Computed values

When unstrained TiCo2Ga (Fm-3m) is measured, the saturation moment per atom is 0.188 μB (at 4.2 or 5 K). We ran WC on intermetallic TiCo2Ga (space group Fm-3m) (+3% (001) biaxial strain) and found that its net magnetization is 0.23 μ_B/atom.
We ran HSE on Ni5Ag (space group P4/mmm) (on the lattice of Ni5Cu) and found that its net magnetization is 0.64 μ_B/atom.